First-principles data

Task: estimate the hybrid DFT (HSE06) result for Hg4CdTeSe4 (R3m).
Answer: calculated band gap 0.00 eV

Q: What does DFT (r2SCAN) give for Nb$_{32}$BeMg$_{15}$O$_{96}$ (C2)?
A: The net magnetization is 0.00 μB per atom.